MnO3Sc [R3m, #160] | DFT-r2SCAN | density 4.45 g/cm³ | energy above competing phases 59 meV/atom | cohesive energy 6.09 eV/atom [expt.: MnO3Sc (P63cm): density = 4350 kg/m³, or 4.35 g/cm³]
In2NiSb3 [P6_3/mmc, #194] | r²SCAN+rVV10 | density 7.33 g/cm³ | energy above competing phases 201 meV/atom | cohesive energy 3.12 eV/atom | states at Fermi level 0.47 per eV per atom